DFT results

With DFT-PBEsol, we obtain for Zr4ZnSnC2 [P-6m2] a min. optical phonon freq. at Γ (imag. as negative) of 55.70 1/cm, a phonon-limited in-plane resistivity ρ_ab at 300 K of 38.84 micro-ohm cm and an electron mean free path (EMFP) at 300 K of 4.795 nm. Calculations on Pd2Cl5F3 [Cm] (under biaxial strain of -2.4% in the (001) plane) with CHGNet 0.3.0 (machine-learned potential) yield a min. optical phonon freq. at Γ (imag. as negative) of 21.40 1/cm.